Formula & Space group & Case & Theory & Remark & Result & experimental value \\
\hline
HfTi3N4 & Cmmm & O substituting for N (next to 1 Hf and 5 Ti), 6.25% O & PBEsol & - & DOS near E_F (about ±0.4 eV) 0.399 states/eV per atom & - \\
Zn₂Zr₄NiPdIn₂ & Amm2 & - & SCAN & - & DOS near E_F (about ±0.4 eV) 0.580 states/eV per atom & - \\
HfZr₂TiN₄ & Pmm2 & - & PBE & - & DOS near E_F (about ±0.4 eV) 0.302 states/eV per atom & - \\
Cu₂SeTe & Pmm2 & neutral selenium self-interstitial, supercell size: 32 atoms & r²SCAN+D3(BJ) & - & DOS near E_F (about ±0.4 eV) 0.353 states/eV per atom & - \\
CrN & I4/mmm & - & PBE & doubtful & DOS near E_F (about ±0.4 eV) 0.502 states/eV per atom & - \\
IrRh4Al5 & P4/m & neutral Rh vacancy, 30-atom cell & PBEsol & doubtful & DOS near E_F (about ±0.4 eV) 0.258 states/eV per atom & - \\
PbCaTa₂O₆ & I4̄2m & nitrogen-for-oxygen substitution (2-fold site), with 16.7% nitrogen & PBEsol & - & DOS near E_F (about ±0.4 eV) 0.237 states/eV per atom & - \\
Ta₅NbN₃ & Cm & - & r2SCAN & - & DOS near E_F (about ±0.4 eV) 0.354 states/eV per atom & - \\
NbWMo₂S₈ & P3m1 & neutral molybdenum vacancy (site 1 of 2), supercell size: 36 atoms & rev-vdW-DF2 & - & DOS near E_F (about ±0.4 eV) 0.412 states/eV per atom & - \\
TaNb₂VO₈ & P1̄ & - & WC & - & DOS near E_F (about ±0.4 eV) 0.495 states/eV per atom; DOS spin polarization near E_F 32.12 %; largest local magnetic moment (spin contribution) 1.934 μB & - \\
Fe₄Co₆AlGa & I4/mmm & - & r2SCAN & - & DOS near E_F (about ±0.4 eV) 0.290 states/eV per atom; DOS spin polarization near E_F 5.10 %; largest local magnetic moment (spin contribution) 3.007 μB & - \\
Mg₃CuO₄ & Pm3̄m & - & vdW-DF-C09 & - & DOS near E_F (about ±0.4 eV) 0.166 states/eV per atom & - \\
NbWS₄ & R3m & antimony-for-niobium substitution, 1 in every 4 substituted & PBE+D3(BJ) & - & DOS near E_F (about ±0.4 eV) 0.244 states/eV per atom & - \\
Nb₂AsP & Imm2 & silicon-for-phosphorus substitution, with 11.1% silicon & PBEsol & - & DOS near E_F (about ±0.4 eV) 0.304 states/eV per atom & - \\
β-Nb2N & P-31m & - & LDA & - & DOS near E_F (about ±0.4 eV) 0.417 states/eV per atom & - \\
Hf₃Zr & Pmm2 & neutral antisite hafnium on the zirconium sublattice, supercell size: 32 atoms & PBEsol & - & DOS near E_F (about ±0.4 eV) 0.934 states/eV per atom & - \\
Si3C & R3m & B substituting for C, 25% B & PBEsol & doubtful & DOS near E_F (about ±0.4 eV) 0.169 states/eV per atom & - \\
LuNi₂B₂C & I4/mmm & neutral carbon self-interstitial, supercell size: 30 atoms & LDA & - & DOS near E_F (about ±0.4 eV) 0.368 states/eV per atom & - \\
HfZrH₄ & Imma & niobium-for-zirconium substitution (site 2 of 2), 1 in every 4 substituted & r²SCAN+rVV10 & - & DOS near E_F (about ±0.4 eV) 0.263 states/eV per atom & - \\
PbGe₇ & P3m1 & neutral germanium vacancy (site 4 of 7), supercell size: 32 atoms & PBE & - & DOS near E_F (about ±0.4 eV) 0.242 states/eV per atom & - \\
TaC & I4/mmm & neutral oxygen interstitial, biaxially strained by -2% in the (001) plane, cell of 32 atoms & PBE & - & DOS near E_F (about ±0.4 eV) 0.293 states/eV per atom & - \\
FeCoNi & I4mm & - & PBE & - & DOS near E_F (about ±0.4 eV) 1.073 states/eV per atom; DOS spin polarization near E_F -62.35 %; largest local magnetic moment (spin contribution) 2.629 μB & - \\
TaPtS₃Se & P3m1 & chlorine-for-sulfur substitution (site 2 of 3), 1 in every 12 substituted & PW91 & - & DOS near E_F (about ±0.4 eV) 0.413 states/eV per atom & - \\
WGe₂ & I4/mmm & tantalum-for-tungsten substitution, with 20% tantalum & MS2 & - & DOS near E_F (about ±0.4 eV) 0.317 states/eV per atom & - \\
HfTa2Nb3N6 & Pm & - & LDA & - & DOS near E_F (about ±0.4 eV) 0.279 states/eV per atom & - \\
Ca₂N & R3̄m & carbon-for-nitrogen substitution, with 25% carbon & TPSS & - & DOS near E_F (about ±0.4 eV) 0.400 states/eV per atom & - \\
HfN & I4/mmm & neutral nitrogen vacancy, biaxially strained by -1% in the (001) plane, cell of 32 atoms & PBEsol & - & DOS near E_F (about ±0.4 eV) 0.312 states/eV per atom & - \\
MoReS₃Te & P3m1 & neutral tellurium self-interstitial, supercell size: 24 atoms & PBEsol & - & DOS near E_F (about ±0.4 eV) 0.224 states/eV per atom & - \\
khatyrkite (Al₂Cu) & - & zinc-for-aluminum substitution, 1 in every 16 substituted & LDA & - & DOS near E_F (about ±0.4 eV) 0.360 states/eV per atom & - \\
Fe₃O₄ & F4̄3m & - & PBE & - & DOS near E_F (about ±0.4 eV) 0.637 states/eV per atom; DOS spin polarization near E_F -48.92 %; largest local magnetic moment (spin contribution) 3.932 μB & Fe3O4 (Fd-3m): ordered moment 3.6 μB (single crystal, for Fe, 298 K, B (octahedral) site, possibly 1.2% Ti, room temperature uncertain) \\
Hf₂SSe₂Te & P3m1 & neutral antisite sulfur on the tellurium sublattice, supercell size: 24 atoms & optB88-vdW & - & DOS near E_F (about ±0.4 eV) 0.344 states/eV per atom & - \\
Ti3VC2N2 & R3m & S substituting for C (next to 3 Ti and 3 V), 12.5% S & optB88-vdW & - & DOS near E_F (about ±0.4 eV) 0.365 states/eV per atom & - \\